Simulation summary

At the r²SCAN level, substitutional carbon on the beryllium site in wurtzite BeO in #186 (charge -2, C relaxed off the site, like an interstitial beside a vacancy) shows a distance from C to O (the 3rd nearest O among the neighbors of C and of its starting site) of 3.03 Å, a stretching force constant between C and O (the 3rd nearest O among the neighbors of C and of its starting site) of 0.0 eV/Å², a distance from C to O (the 4th nearest O among the neighbors of C and of its starting site) of 3.17 Å and a stretching force constant between C and O (the 4th nearest O among the neighbors of C and of its starting site) of -0.3 eV/Å².

According to GGA-PBEsol, C on Al's site in alpha-Al2O3 in R-3c (charge -1) has a distance from C to O (the 4th nearest O) of 2.21 Å, a stretching force constant between C and O (the 4th nearest O) of 0.5 eV/Å², a distance from C to O (the 5th nearest O) of 2.33 Å, a stretching force constant between C and O (the 5th nearest O) of 0.8 eV/Å², a distance from C to O (the 6th nearest O) of 2.60 Å and a stretching force constant between C and O (the 6th nearest O) of 1.1 eV/Å².